| Formula | Space group | Case | Functional | Remark | Result |
|---|---|---|---|---|---|
| interstitial Cu at the Σ5 (310)[001] symmetric tilt grain boundary in rock-salt TiN | - | 0.57 nm² per solute atom | RPBE | not checked against measurements | change in ideal work of separation per segregant atom, Rice-Wang thermodynamic model, segregant at its most favourable site on either fracture surface (negative if embrittling) -0.88 eV |
| m-zirconium dioxide | - | Tc_{Zr}, net magnetization 2 μB (q = -3), 1 μB (q = -4), metastable geometry for q = -4 | r2SCAN | one charge is never the lowest (negative U); the spin is unsure; one charge would lose its carrier to a band; the host also self-traps holes; such values missed their lab check | spectral width of the emission at T = 0 K (h⁺ capture, initial q = -4) 0.48 eV |
| pristine monoclinic HfO₂(-111) | - | C atom (bonded to O and Co, and to O of the surface) of intact adsorbed dicobalt hexacarbonyl tert-butylacetylene, at a coverage of 0.76/nm² | HSE06 ΔSCF on r2SCAN+rVV10 geometries | its lab check passed, but had no case like this; at best metastable, as a reacted form is lower; less sure, as electrons probably drifted into a level that the hole pulls down | C 1s core-level binding energy (CLBE, from the surface's pre-adsorption vacuum level, aligned to one measured peak) 292.57 eV |
| a-HfO₂-coated a-SiO₂ | - | Hf atom (bonded to 1 H at 1.83 Å and 6 O at 2.05 to 2.38 Å; bonded to the added H; 0.1 Å into the amorphous SiO2 from the interface) at interstitial H (charge -1; 1.8 Å into the amorphous SiO2 from the interface) in a stack | HSE06 ΔSCF | atoms' shifts narrowly missed their lab check; one small model of the interface; the frozen core made Hf's shifts 21% too large in test molecules; includes this model's interface dipole | Hf 4f core-electron binding energy shift (ΔCEBE), zeroed at the interior average of the amorphous HfO₂ film without the defect -0.23 eV |
| wet-etch step in which aqueous H₂O₂ breaks the Sc-O bond of the Sc₂O₃ cluster model ScCl₂(H₂O)-OSc(OH)₂(H₂O) while keeping its own O-O bond | - | 3 additional explicit waters, etchant concentration 1 mol/L, via initial coordination of the entering group to the metal | B3LYP-D4/C-PCM | this method missed its lab check; the metal has fewer neighbors than in many solids, so may react far more easily than its film; the metal may hold too few waters; ωB97M-V's barriers on metals are below measured ones; forms with a further bridge, which can be much lower, were left out | free energy difference at 25 °C between the two points that fix the ωB97M-V barrier (upper minus lower) 47.7 kJ mol⁻¹ |
| Si occupying one C site near the interface between (11-20)-oriented 4H-SiC and its SiO₂ overlayer | - | on the 4H-SiC side, 3.8 Å from interface 1, site with 4 Si nearest neighbors | HSE06 | one site in one model; this method missed its lab check | +1/0 trap level above the valence band edge of 4H-SiC 0.29 eV; +1/0 defect level measured down from the conduction-band bottom of 4H-SiC 2.85 eV; +1/0 CTL referenced to the VBM of amorphous SiO₂ 2.68 eV; trap level (+1/0) below EC of a-SiO₂ 4.79 eV |
| BAs | F-43m | under a constant hydrostatic pressure of 4 GPa, in tension along [100], other stresses relaxed, stress and strain counted from the hydrostatic state | HSE06 on r2SCAN geometries | on a coarse k-mesh that may miss the band edges | energy gap Eg at the strain of maximum r2SCAN stress 0.00 eV |
| clean NiSi(010) surface (indexed in Pnma with b as the shortest axis) | - | Cl atom (bonded to Si, and to Ni of the surface) of intact adsorbed SiMe2Cl2, at a coverage of 0.89/nm² | PBEsol ΔSCF on r2SCAN+rVV10 geometries | its lab check passed, but had no case like this; the thin slab distorts; the surface is metastable, as it has a lower form; at best metastable, as a reacted form is lower | Cl 2p3/2 binding energy (referenced to the Fermi level, calibrated to one measured line) 200.34 eV |
| HfZrO₄ (HZO) | Pc, #7 | Ag_{Hf}, polar orthorhombic phase, Hf and Zr in alternate (001) planes, charge -2, spin 1/2, about C1 symmetry, nucleus: Hf with 7 O at 2.05 to 2.26 Å, 3.7 Å from the atom with the most spin | HSE06 | - | site spin magnetisation (Voronoi-cell integration) 0.001 electrons; d-projected spin magnetization within the atom's PAW sphere 0.001 electrons |
| interstitial C near the interface of Al2O3 on 4H-SiC(0001) | - | 0.5 Å into the amorphous Al2O3 from interface 2, the C face, (000-1), of 4H-SiC against Al2O3, bonded to 1 C + 3 Si at charge +2, bonded to 2 Al + 1 C + 1 Si at charge -4 | HISS | one site in one model; includes a wider rearrangement of the stack; its depth differs with its charge; the same calculation in HSE06 missed its lab check | +2/0 trap level above the valence band edge of 4H-SiC 1.17 eV |
| SiC (silicon carbide) | P6₃mc, #186 | WZ, [0001] tension, other σij = 0 | r2SCAN | - | interatomic distance of the most elongated Si-C neighbor pair at 0% strain in tension 1.897 Å; interatomic distance of the most elongated Si-C neighbor pair at 1% strain in tension 1.911 Å; interatomic distance of the most elongated Si-C neighbor pair at 2.5% strain in tension 1.934 Å; interatomic distance of the most elongated Si-C neighbor pair at 5% strain in tension 1.977 Å; interatomic distance of the most elongated Si-C neighbor pair at 7.5% strain in tension 2.028 Å; interatomic distance of the most elongated Si-C neighbor pair at 10% strain in tension 2.086 Å |
| W replacing Zn near the interface of an amorphous Al₂O₃ layer on amorphous InGaZn₄O₇ | - | 6.9 Å deep in a-InGaZn₄O₇, measured from interface 1 | r2SCAN | one site in one model; shallow levels aren't counted | q for E_VBM ≤ EF ≤ E_CBM in a-InGaZn₄O₇ 4 e |
| amorphous Al2O3 on amorphous InGaZnO4 | - | O atom (bonded to 3 Al at 1.72 to 1.93 Å; 2.9 Å from the defect's centre; 2.9 Å into the amorphous Al2O3 from the interface) at an O vacancy with 2 N in place of 2 O beside it (charge +3; spin moment 1 μB; 0.5 Å into the amorphous Al2O3 from the interface) in a stack | r2SCAN ΔSCF on HSE06 geometries | atoms' shifts narrowly missed their lab check; one small model of the interface; the mean of any spin-split line; includes a wider rearrangement of the stack; an unsure alignment; atoms move off their sites | O 1s core-level shift relative to the same atom in the defect-free structure 0.38 eV |
| α-Ga₂O₃ (R-3c) doped with Ti on 6.25% of the Ga sites (2.6×10²¹ cm⁻³) | - | periodic neutral doping, host r2SCAN lattice, site symmetry 1, without spin-orbit coupling | TASK on r2SCAN geometries | not checked against measurements; another form is close in energy, and other methods may prefer it | theoretical first moment of the majority-spin Ti d-derived in-gap band, measured from the VBM 4.26 eV; theoretical bottom of the majority-spin titanium d band inside the band gap above the valence-band edge 4.25 eV; theoretical E_top of the majority-spin Ti d gap level − E_VBM 4.27 eV; electron filling of the spin-majority Ti d-derived gap level 100 %; Ti site-projected fraction of the majority-channel Ti d-like gap level 88 % |
| antipolar Pbca ZrO₂ co-doped with 3.12% Y and 3.12% Gd on the cation sublattice and charge-compensated by 1.56% vacancies on the O sublattice | - | fully relaxed, single Zr₃₀YGdO₆₃ SQS | r2SCAN+rVV10 | - | effective number of nearest neighbors of Y 6.8; average length of bonds to Y 2.269 Å; effective number of nearest neighbors of Zr 6.7; average length of bonds to Zr 2.147 Å; effective number of nearest neighbors of Gd 6.0; average length of bonds to Gd 2.289 Å |
| IrO2 | P42/mnm | He migration by the interstitial mechanism, at the highest saddle for diffusion along [001], He next to 4 O and 4 Ir | r2SCAN | - | ħω of He (softer of two modes perpendicular to the path, fixed host) 106 meV; higher He vibrational frequency ħω normal to the jump path in a rigid host lattice 106 meV |
| uncovered Co(0001) surface | - | reaction WF4* → WF3* + F* (further dissociation; following WF6 → WF5* + F* and then WF5* → WF4* + F*; the grafted W is bonded to five Co of the surface), lateral cell area of 0.84 nm² | RPBE//r2SCAN+rVV10 | not checked against measurements; a higher saddle may lie on the way | E_act 1.06 eV; reverse activation barrier Ea(rev) 0.11 eV |
| NiAl (nickel monoaluminide) | Pm-3m, #221 | Pd randomly substituted for Ni, 6.1 defects per 100 lattice sites, i.e. 12% of the Ni sublattice, static lattice, directionally averaged | LDA + Kubo-Greenwood on PBEsol geometries | may be somewhat high, as the method gives the perfect crystal a resistivity too | ρ_res 1.7 μΩ·cm; ratio of residual resistivity ρ0 to defect content 0.28 μΩ cm per % of sites |
| (100)-oriented orthorhombic Hf₀.₅Zr₀.₅O₂ on amorphous SiO₂ | - | O atom (bonded to 1 H at 0.96 Å, 1 Si at 1.80 Å and 1 Zr at 2.25 Å; bonded to the added H; 0.8 Å into the amorphous SiO2 from the interface) at interstitial H (charge +1; 1.0 Å into the amorphous SiO2 from the interface) in a stack | HSE06 ΔSCF | atoms' shifts narrowly missed their lab check; one small model of the interface; the alloy is an ordered stand-in | O 1s core-level shift relative to the same atom in the defect-free structure 1.85 eV |
| corundum (aluminum oxide) | - | F_{O}–Cl_{O} pair, charge +1, spin 1/2, about C1 symmetry, nucleus: O with 4 Al at 1.85 to 1.98 Å, 1.85 Å from the atom with the most spin | PBEsol on HSE06 geometries | this charge is never the stable one | a_iso(¹⁷O) -61.5 MHz; anisotropic part b of the ¹⁷O hyperfine interaction (A∥ = a_iso + 2b) -3.28 MHz; ¹⁷O quadrupolar coupling constant CQ 2.57 MHz; site spin magnetisation (Voronoi-cell integration) 0.031 electrons |
| WC (tungsten carbide) | P-6m2, #187 | vacancy-mediated migration of Ga, substitutional on the C site, paired with a C vacancy, chemical potentials limited by the elemental phases or spontaneous vacancy formation, competing compounds neglected | PBEsol on r2SCAN geometries | the same calculation in r2SCAN missed its lab check; diffusion in real samples may be far faster | W-rich activation energy for diffusion via equilibrium vacancies 4.93 eV; C-rich activation energy for diffusion via equilibrium vacancies 5.43 eV |
| the gas-phase dissociative electron attachment e⁻ + MnCp(CO)(N2) → Mn(CO)(N2)⁻ + Cp | - | - | ωB97M-V//ωB97X-D3(BJ) | not checked against measurements; a ground state's spin is unsure; spin-contaminated | 0 K thermochemical limit for the reaction 2.83 eV |
| gas-phase reaction e + TaCl₅(AsH₃) → TaCl₄(AsH₃) + Cl⁺ + 2e | - | - | CCSD(T)//ωB97X-D3(BJ) | not checked against measurements | 0 K thermochemical limit for the reaction 16.55 eV |
| Te-substituted AlP (F-43m, 1.56% Te occupancy on the P site, 3.8×10²⁰ cm⁻³) | - | neutral dopants in a periodic supercell, undoped r2SCAN lattice parameters, without SOC | TASK on r2SCAN geometries | not checked against measurements | zone-folding-corrected Fermi velocity ratio vF(doped)/vF(undoped band) 1.02; Fermi-surface spectral weight of the unfolded band 90 %; Te character of the band at the Fermi surface 1.8 %; band weight on replaced host atom (undoped, at FS) 0.8 % |